Simulation summary

[spin-polarized r2SCAN+rVV10 on geometries relaxed without spin] shorted capacitor of wurtzite Al0.67Sc0.33N (0001) on Pt(111) and under Al(111), 8 cation planes thick, ordered alloy with zigzag chains of the rarer cation, fcc Pt and fcc Al strained to fit the film, abrupt single-domain model, at the top electrode (remark: the same calculation in r2SCAN+rVV10 missed its lab check; an electrode reconstructed; includes any change in the interface's bonding): switching-induced shift of the electron injection barrier (P away from minus toward the electrode) = 0.05 eV
[r2SCAN + T-matrix and Boltzmann transport] monoclinic gallium(III) oxide, O vacancy, O site (CN = 3, shared by two Ga tetrahedra), charge-neutral, mean over crystal directions (remark: this method missed its lab check; a lower structure may have been missed; this charge state may not be the stable one): defect concentration nd that lowers κL by 10% at 300 K = 9e+19 cm^-3
[r2SCAN meta-GGA] melt-quenched amorphous InGaZnO4 (quench rate 270 K/ps), O atom (bonded to 1 In, 1 Ga and 1 Zn; 2.85 Å from the defect) at an O vacancy holding one H (charge -1; as H on metal; the missing O was bonded to 2 In and 2 Zn; nearest metals Zn at 1.9 Å, In at 2.0 Å, In at 2.5 Å, Zn at 2.8 Å and In at 3.5 Å) (remark: not checked against measurements; a learned potential made the glass; metals trap two of the electrons, and in HSE06 such forms are almost never as stable as charge +1; includes a lasting rearrangement of the glass; without the cell's charged background, about 0.2 eV higher per unit of positive charge; with the core hole its sign may differ): O 1s XPS binding energy shift (initial-state approximation) referenced to the mean of all O sites in the defect-free film = -0.13 eV, O 1s binding energy shift without final-state effects, relative to the same atom in the absence of the defect = -0.20 eV
[ωB97M-V/SMD//B3LYP-D4] Si–O scission in SiO2 by F⁻(aq) with NH4⁺(aq) (cluster model: SiF3-OSi(OH)3), 3 extra explicit H2O, [preassociated etchant] = 1 M, associative mechanism (remark: this method missed its lab check; the change with temperature is unreliable): ΔG‡ at 80 °C (maximum rise in G from the reactants or any prior minimum) = 41.1 kJ mol⁻¹, common logarithm of the transition-state theory (TST) rate per bond per second with 1 molar pre-associated etchant at 80 °C = 6.8
[r2SCAN+rVV10//rev-vdW-DF2] the reaction CH3C(O)O* + O* → CH2C(O)O* + OH* on Ru(10-15) (remark: not checked against measurements): reaction energy with each species adsorbed separately = 0.49 eV
[scalar-relativistic MP2] pair of neutral Br and Te atoms in vacuum, lowest state found, referenced to the free atoms (remark: not checked against measurements): pair interaction energy at an interatomic distance of 0.35 Å = 7318.8 eV, pair interaction energy at an interatomic distance of 0.4 Å = 5123.2 eV, pair interaction energy at an interatomic distance of 0.8 Å = 555.0 eV, pair interaction energy at an interatomic distance of 0.9 Å = 342.7 eV, pair interaction energy at an interatomic distance of 1 Å = 219.1 eV, pair interaction energy at an interatomic distance of 1.1 Å = 144.6 eV
[ωB97M-V//r2SCAN+rVV10] hydroxylated m-ZrO2(-111) surface (4.5 bridging OH/nm²), dimethylbis(methylcyclopentadienyl)hafnium adsorbed, 1.33 nm² supercell (remark: not checked against measurements): molecular adsorption energy (negative if bound) = -1.24 eV
[B2GP-PLYP-D3(BJ)//ωB97X-D3(BJ)] gas-phase dissociative electron attachment e⁻ + AlH(iBu) → AlH⁻ + iBu (remark: not checked against measurements): thermodynamic energy threshold E_thr at 0 K = 1.69 eV
[PBEsol (partly with r2SCAN force constants) + T-matrix and Boltzmann transport] diamond cubic silicon, substitutional Br (Br(Si)), N_defect = 1e20 cm^-3, charge state +1, free-carrier scattering omitted (remark: the same calculation in r2SCAN missed its lab check on dopants that give free carriers; rough, as its electronic state depends on the k-points): phononic thermal conductivity kph at 200 K = 73.1 W/mK, phononic thermal conductivity kph at 400 K = 42.0 W/mK, phononic thermal conductivity kph at 600 K = 30.3 W/mK
[r2SCAN meta-GGA] amorphous In-Zn oxide (In:Zn = 1:3), Zn atom (bonded to 4 O; 2.97 Å from the defect) at an O vacancy holding two H (charge 0; as two H on metals; the missing O was bonded to 3 In and 1 Zn; nearest metals In at 2.1 Å, Zn at 2.1 Å, In at 2.2 Å, In at 2.6 Å and Zn at 2.9 Å) (remark: such values missed their lab check; a learned potential made the glass): ⁶⁷Zn C_Q = 13.6 MHz, asymmetry ηQ of the quadrupole coupling tensor = 0.81
[scalar-relativistic MP2] an isolated pair of neutral He and Ga atoms, lowest electronic state found, relative to the separate atoms (remark: not checked against measurements): pair interaction energy at an interatomic distance of 1.3 Å = 4.039 eV, pair interaction energy at an interatomic distance of 1.4 Å = 2.881 eV, pair interaction energy at an interatomic distance of 1.5 Å = 2.094 eV, pair interaction energy at an interatomic distance of 1.6 Å = 1.542 eV, pair interaction energy at an interatomic distance of 1.8 Å = 0.847 eV, pair interaction energy at an interatomic distance of 2 Å = 0.460 eV
[transition-state theory on HSE06-D3(BJ)//r2SCAN+rVV10] hexagonal wurtzite ZnO(0001) surface hydroxylated with 5.6 bridge-bonded OH per nm², reaction O-H* + In(NMe2)3 → O-In(NMe2)2* + HNMe2 (first ligand exchange), 1.08 nm² surface cell (remark: r2SCAN+rVV10 missed its lab check on barriers; the polar slab has an unscreened field; the products lie above the transition state): log k (base 10, s⁻¹) referenced to the adsorbed state, T = 100 °C = 8.0, log k (base 10, s⁻¹) referenced to the adsorbed state, T = 200 °C = 9.0, log k (base 10, s⁻¹) referenced to the adsorbed state, T = 300 °C = 9.7, log k (base 10, s⁻¹) referenced to the adsorbed state, T = 400 °C = 10.2
[r2SCAN meta-GGA] am-In2O3, O atom (bonded to 4 In at 2.06 to 2.57 Å), undefected host, quenched structure no. 3 (remark: such values missed their lab check; a learned potential made the glass): NQCC C_Q for ¹⁷O = 3.31 MHz, asymmetry ηQ of the quadrupole coupling tensor = 0.50
[PBE0-D3(BJ)] gaseous YCp2Me: magnitude of the dipole moment = 1.77 D, highest occupied molecular orbital eigenvalue, ε_HOMO = -6.01 eV, calculated ΔE_HOMO-LUMO = 4.66 eV, ZPE = 526.5 kJ mol⁻¹, standard molar entropy at 298 K = 478 J/(mol K), harmonic vibrational frequency of the most intense IR band = 795 cm^-1
[PBEsol ΔSCF on r2SCAN+rVV10 geometries] amorphous Al2O3 surface at a coverage of 7.2 OH per nm², F atom (bonded to B; accepting an H bond from O; one of 3 alike) of intact adsorbed BF3, surface concentration Γ = 0.90 nm⁻² (remark: its lab check passed, but had no case like this; one small patch, and a learned potential made the glass; the surface is metastable, as it has a lower form; a bond of the surface opens): F 1s core-electron binding energy (CEBE) from the adsorbate-free substrate's vacuum level on a scale anchored to one measured line = 691.28 eV
[HSE06 on r2SCAN geometries] non-crystalline In–Ga–Zn oxide with [In]:[Ga]:[Zn] = 2:1:1, O atom (bonded to 3 In and 1 Ga; 3.44 Å from the defect) at an O vacancy (charge +2; the missing O was bonded to 2 Ga and 1 Zn; nearest metals Zn at 2.0 Å, Ga at 2.2 Å, Ga at 2.3 Å, Ga at 2.5 Å and Ga at 3.3 Å) (remark: such values missed their lab check; a learned potential made the glass): NQCC C_Q for ¹⁷O = -1.63 MHz
[r2SCAN+rVV10//rev-vdW-DF2] NH2N* → NHN* + H* on Cu(111) (remark: the same calculation in rev-vdW-DF2 missed its lab check): activation energy (Ea) relative to the adsorbed reactant state = 1.25 eV
[r2SCAN+rVV10] Ta_5 on O-terminated TiN(111), O filling every site of the next N layer, minimum-energy piled-up or vertical arrangement (remark: an idealized termination): minimum Ta-Ta interatomic distance in the cluster = 2.55 Å, shortest adsorbate–O(surface) distance = 2.00 Å, qB(cluster) = 3.30 e, ms of the cluster (Hirshfeld, net) = 1.1 μB, E_adh, frozen free-cluster reference (positive = bound) = 9.97 eV
[r2SCAN+SOC] Cu3Au-type Cu3Pd, r2SCAN-optimized geometry: resistivity–mean free path product, constant-λ approximation = 8.30 ×10⁻¹⁶ Ω m²
[LAK on r2SCAN geometries] non-crystalline In–Ga–Zn oxide with [In]:[Ga]:[Zn] = 1:2:1, O atom (bonded to 1 In, 1 Ga and 1 Zn; 3.34 Å from the defect) at an O vacancy (charge 0; the missing O was bonded to 3 In and 1 Ga; nearest metals In at 1.3 Å, Ga at 2.0 Å, In at 2.4 Å, In at 2.5 Å and Zn at 3.1 Å) (remark: such values missed their lab check; a learned potential made the glass): NQCC C_Q for ¹⁷O = 5.03 MHz
[binary-encounter-Bethe (BEB) theory on Hartree-Fock orbitals with an ωB97M-V threshold] gaseous Ru(CO)2(PF3), name: dicarbonyl(trifluorophosphine)ruthenium (remark: not checked against measurements; Hartree-Fock's electronic state may differ from DFT's): maximum total electron ionization cross section σ_max = 15.6 Å², electron energy at the peak of the ionisation cross section = 96 eV
[ωB97M-V//ωB97X-D3(BJ)] gas-phase dissociative ionization e⁻ + MoO(OMe) → MoO⁺ + OCH3 + 2 e⁻ (remark: not checked against measurements; a ground state's spin is unsure): thermodynamic energy threshold E_thr at 0 K = 11.99 eV
[r2SCAN meta-GGA] non-crystalline In–Ga–Zn oxide with [In]:[Ga]:[Zn] = 3:1:1, In atom (bonded to 5 O; 3.67 Å from the defect) at an O vacancy (charge 0; the missing O was bonded to 2 In and 1 Zn; nearest metals In at 1.3 Å, In at 2.2 Å, Zn at 2.8 Å, Ga at 3.2 Å and In at 3.5 Å) (remark: such values missed their lab check, which had only other elements; a learned potential made the glass; includes a lasting rearrangement of the glass): quadrupole coupling constant C_Q of ¹¹⁵In = -272 MHz, asymmetry ηQ of the quadrupole coupling tensor = 0.32
[transition-state theory on ωB97M-V//r2SCAN+rVV10] a-HfO2 with a surface OH coverage of 6.7 per nm², reaction O-H* + Ru(EtCp)2 → O-Ru(EtCp)* + EtCpH (Ru(EtCp)2 = bis(ethylcyclopentadienyl)ruthenium) at a full inhibitor layer of bis(dimethylamino)dimethylsilane (bound by SiMe2(NMe2)2 + H* → SiC4H12N* + C2H7N; 1.7 per nm²), 1.19 nm² supercell, gas pressure 10 Pa (remark: not checked against measurements; a surface atom is drawn up, over an unknown barrier; one patch of a glass that a learned potential made; the separated products may be too high; with estimated vibrations): Arrhenius activation energy of the gaseous product's desorption step, 250 °C = 0.80 eV, log10 of the desorption rate constant of the gaseous product in s⁻¹ at 250 °C = 11.0
[r2SCAN+rVV10] beta-Si3N4 (0001) (clean surface), Cl atom (in Cl3Hf; bonded to Hf, and to Si of the surface; one of 3 alike) of the adsorbed product of the step HfCl4 → HfCl3* + Cl*, surface concentration Γ = 0.67 nm⁻² (remark: the surface is metastable, as it has a lower form; the product may have lower forms): bonded Cl–Hf distance = 2.67 Å, interatomic distance of the Cl-Si bond (adsorbate to substrate) = 2.16 Å, vertical distance above the highest heavy atom of the adsorbate-free surface = 1.6 Å
[r2SCAN-D4/SMD//B3LYP-D4] the aqueous cleavage of the Si-N bond of Si(OH)3-NHSiH3 (a cluster model of silicon nitride) by water (helped by NH3), 3 further explicit waters, etchant at 1 mol/L, associative path (remark: this method missed its lab check; ωB97M-V's Si-N barriers are far below those from measured etch rates): ΔG‡ at 25 °C (maximum rise in G from the reactants or any prior minimum) = 55.6 kJ mol⁻¹, per-bond log10 TST rate (rate in s⁻¹) for 1 M etchant at T = 25 °C = 3.1
[r2SCAN+rVV10] clean Mo(110) surface, pyridine adsorbed, 1.12 nm² supercell: molecular adsorption energy (negative if bound) = -3.17 eV
[scalar-relativistic r2SCAN] pair of neutral Zr and Sn atoms in vacuum, lowest state found, referenced to the free atoms (remark: not checked against measurements; r2SCAN's free Zr atom has a configuration that isn't the lowest in CCSD(T)): pair interaction energy at an interatomic distance of 1.8 Å = 8.605 eV, pair interaction energy at an interatomic distance of 2 Å = 2.501 eV, pair interaction energy at an interatomic distance of 2.2 Å = -0.347 eV, pair interaction energy at an interatomic distance of 2.4 Å = -1.518 eV
[r2SCAN meta-GGA] amorphous indium-gallium oxide (1:2 In:Ga), O atom (bonded to 3 Ga; 2.78 Å from the defect) at interstitial H (charge +1; as a hydroxyl; nearest metals Ga at 2.3 Å, In at 2.5 Å, Ga at 2.7 Å, Ga at 2.8 Å and In at 3.1 Å) (remark: such values missed their lab check; a learned potential made the glass): NQCC C_Q for ¹⁷O = 6.43 MHz, asymmetry ηQ of the quadrupole coupling tensor = 0.22
[scalar-relativistic Hartree-Fock] pair of neutral C and Ta atoms in vacuum, lowest state found, referenced to the free atoms (remark: not checked against measurements; lacks spin-orbit coupling, which matters here): pair interaction energy at an interatomic distance of 1.4 Å = 2.161 eV, pair interaction energy at an interatomic distance of 1.5 Å = 0.045 eV
[optB88-vdW//r2SCAN+rVV10] clean W(110) surface, full inhibitor layer of (dimethylamino)dimethyl(octyl)silane (bound by SiMe2(nOct)(NMe2) → SiC11H26N* + CH3*), surface cell area 1.48 nm², 1.3 molecules nm⁻² (remark: r2SCAN+rVV10 missed its lab check on layers' densities and losses; this form may be reached only by further steps): mean ΔE_rxn per molecule = -2.83 eV, re-adsorption reaction energy of the least strongly bound molecule = -2.57 eV
[r2SCAN on HSE06 geometries] low quartz (silica), As-on-Si substitution complexed with a vacancy on the Si sublattice (As(Si)–V(Si)), charge 0, spin 1/2, about C1 symmetry, nucleus: Si with 4 O at 1.61 to 1.62 Å, 3.12 Å from the atom with the most spin (remark: the isotropic part lacks core polarization): A_iso(²⁹Si) = 0.03 MHz, axial spin-dipolar term b of the ²⁹Si A-tensor (A∥ = a_iso + 2b) = -0.41 MHz